{"compound": "ScTlS₂", "space_group": "P6₃/mmc, hexagonal", "system": "-1.2% biaxial strain parallel to (101̄0)", "method": "TPSS", "remark": "doubtful", "CBM effective mass [mₑ]": 1.19}
{"compound": "CdPtCl₆", "space_group": "R3̄, rhombohedral", "method": "GGA-PBEsol", "CBM effective mass [mₑ]": 1.10}
{"compound": "PbSnTi₂O₆", "space_group": "P4/mmm, tetragonal", "method": "GGA-PBEsol", "remark": "doubtful", "CBM effective mass [mₑ]": 0.65}
{"compound": "ZrTiS₄", "space_group": "P4/nbm, tetragonal", "method": "GGA-PBEsol", "remark": "doubtful: the gap is so narrow that the bands may be inverted", "CBM effective mass [mₑ]": 0.72}
{"compound": "WMo₃S₆Se₂", "space_group": "Pm, monoclinic", "method": "GFN1-xTB (tight binding)", "remark": "doubtful: it relaxed to a cell whose proportions differ from the given one's by over 8%", "CBM effective mass [mₑ]": 0.90}
{"compound": "Zn₂InAl₃O₈", "space_group": "R3̄m, rhombohedral", "method": "GGA-PBE", "CBM effective mass [mₑ]": 0.31}
{"compound": "MgZn2O3", "space_group": "Cm", "system": "+2.4% uniaxial strain along [100], other dimensions held", "method": "LDA", "CBM effective mass [mₑ]": 0.20}
{"compound": "Na₂Hf₃Cl₈", "space_group": "R3m, rhombohedral", "system": "+4.5% biaxial strain parallel to (112̄0)", "method": "GLLB-SC", "remark": "doubtful", "CBM effective mass [mₑ]": 1.83}
{"compound": "titanium orthosilicate", "space_group": "P2, monoclinic", "system": "+3.6% biaxial strain parallel to (001)", "method": "revTPSS", "remark": "doubtful", "CBM effective mass [mₑ]": 7.27}
{"compound": "ZrSn3S8", "system": "sheet, -2.4% biaxial strain in its plane", "method": "r²SCAN", "CBM effective mass [mₑ]": 0.34}
{"compound": "tantala", "space_group": "Pmmn, orthorhombic", "method": "mBJ", "CBM effective mass [mₑ]": 0.56}
{"compound": "In2GeSiO7", "space_group": "Cm", "system": "-0.75% biaxial strain in the (001) plane", "method": "GGA-PBEsol", "CBM effective mass [mₑ]": 0.30}
{"compound": "HfZr2TiO8", "space_group": "Pm", "system": "+2.4% biaxial strain in the (001) plane, other dimensions held", "method": "GGA-PBEsol", "remark": "doubtful", "CBM effective mass [mₑ]": 3.34}
{"compound": "Na2Au4CdS4", "space_group": "Ibam", "method": "vdW-DF-cx", "CBM effective mass [mₑ]": 0.29}
{"compound": "Hf₂ZrTiO₈", "space_group": "C222, orthorhombic", "method": "r²SCAN", "CBM effective mass [mₑ]": 0.97}
{"compound": "SnSi₃O₈", "space_group": "P3, trigonal", "method": "GGA-PBEsol", "CBM effective mass [mₑ]": 0.75}